compound  case  theory  remark  result
amorphous Al2O3 with 7.2 OH per nm²  reaction C4H12NSi* + H2 → C4H13NSi + H* at a full inhibitor layer of bis(dimethylamino)dimethylsilane (bound by SiMe2(NMe2)2 + H* → SiC4H12N* + C2H7N; 1.8 per nm²), 1.11 nm² cell, gas at 10 Pa  transition-state theory on rev-vdW-DF2//r²SCAN+rVV10  r2SCAN+rVV10 missed its lab check on layers' densities and losses; one patch of a glass that a learned potential made; the slab has a lower form; with estimated vibrations  log10 of the rate constant of the reaction from the adsorbed state in s⁻¹ (250 °C) -10.7
bare W(110) surface  reaction [C4H7O]* + Ru(tmm)(CO)3 → [C4H7O]Ru(tmm)(CO)2* + CO (Ru(tmm)(CO)3 = tricarbonyl(trimethylenemethane)ruthenium) at a full inhibitor layer of butanal (bound by butanal → C4H7O* + ½ H2; 4.0 per nm²), 10 Pa gas pressure, 1.48 nm² cell  transition-state theory on rev-vdW-DF2//r²SCAN+rVV10  not checked against measurements; from a constrained structure, not a true saddle; with estimated vibrations  log10 of the rate constant of the reaction from the adsorbed state in s⁻¹ (250 °C) -18.4
bare Ru(0001)  reaction Ru(EtCp)(NC4H4) → Ru(EtCp)* + NC4H4* (Ru(EtCp)(NC4H4) = (ethylcyclopentadienyl)(pyrrolyl)ruthenium) at a full inhibitor layer of acetylacetone (enol) (bound by Hacac → C5H7O2* + ½ H2; 2.5 per nm²), 1.57 nm² cell, gas at 10 Pa  transition-state theory on optB88-vdW//r²SCAN+rVV10  not checked against measurements; an unconfirmed saddle; the inhibitors move aside, over an unknown barrier; the top may be a constrained point on the way into the layer; with estimated vibrations  log10 of the rate constant of the reaction from the adsorbed state in s⁻¹ (250 °C) -5.7
α-cristobalite SiO$_2$(101) surface with 4.9 OCH$_3$ groups per nm²  reaction SiMe3(NMe2) → SiMe3* + NMe2* (opening one of the surface's Si-O bonds; SiMe3(NMe2) = (dimethylamino)trimethylsilane), 10 Pa gas pressure, 1.63 nm² cell  transition-state theory on HSE06-D3(BJ)//r²SCAN+rVV10  r2SCAN+rVV10 missed its lab check on sticking probabilities; a lower path may exist; a lower, reacted state exists; with estimated vibrations  log10 of the rate constant of the reaction from the adsorbed state in s⁻¹ (250 °C) -23.3
amorphous HfO$_2$ with 6.7 OH per 100 Å² of surface  reaction O-[C3H9Si]* + Hf(NMe2)4 → O-Hf(NMe2)3* + [C3H9Si]NMe2 (Hf(NMe2)4 = tetrakis(dimethylamido)hafnium) at a full inhibitor layer of (dimethylamino)trimethylsilane (bound by SiMe3(NMe2) + H* → SiC3H9* + C2H7N; 2.5 per nm²), less one molecule per cell,, 10 Pa gas pressure, 1.19 nm² cell  transition-state theory on HSE06-D3(BJ)//r²SCAN+rVV10  not checked against measurements; from a constrained structure, not a true saddle; one patch of a glass that a learned potential made; other bonds change too; with estimated vibrations  log10 of the rate constant of the reaction from the adsorbed state in s⁻¹ (250 °C) -10.2
bare Mo(110)  reaction Mo(NtBu)2(NMe2)2 → Mo(NtBu)(NMe2)2* + NtBu* (Mo(NtBu)2(NMe2)2 = bis(tert-butylimido)bis(dimethylamido)molybdenum) at a full inhibitor layer of ethanol (bound by EtOH → C2H5O* + ½ H2; 5.9 per nm²), less one molecule per cell,, 1.54 nm² cell, gas at 10 Pa  transition-state theory on optB88-vdW//r²SCAN+rVV10  not checked against measurements; a higher saddle may lie on the way; a lower path may exist; from a constrained structure, not a true saddle; the reference layer relaxed to a lower form; with estimated vibrations  log10 of the rate constant of the reaction from the adsorbed state in s⁻¹ (250 °C) -28.7
bare Cu(111) surface  reaction [C4H10O3P]* + Ru(dmbd)(CO)3 → [C4H10O3P]Ru(dmbd)(CO)2* + CO (Ru(dmbd)(CO)3 = tricarbonyl(2,3-dimethylbutadiene)ruthenium) at a full inhibitor layer of butylphosphonic acid (bound by BuPO3H2 → PC4H10O3* + ½ H2; 5.4 per nm²), less one molecule per cell,, 10 Pa gas pressure, 1.48 nm² cell  transition-state theory on optB88-vdW//r²SCAN+rVV10  not checked against measurements; from a constrained structure, not a true saddle; the reference layer relaxed to a lower form; with estimated vibrations  log10 of the rate constant of the reaction from the adsorbed state in s⁻¹ (250 °C) -20.8
disordered RuO$_2$ layer on Ru(0001), with 3.8 OH per nm² (a model of ruthenium's native oxide)  reaction MoCl5 → MoCl4* + Cl* at a full inhibitor layer of acetic acid (bound by AcOH + OH* → C2H3O2* + H2O; 3.8 per nm²), 10 Pa gas pressure, 1.57 nm² cell  transition-state theory on rev-vdW-DF2//r²SCAN+rVV10  not checked against measurements; its electronic state is in doubt; one patch of a glass that a learned potential made; other bonds change too; with estimated vibrations  log10 of the rate constant of the reaction from the adsorbed state in s⁻¹ (400 °C) 11.8; log10 of the reverse rate constant in s⁻¹ (400 °C) 8.2; log10 of the forward rate per site in s⁻¹, ignoring the reverse reaction (400 °C) 4.0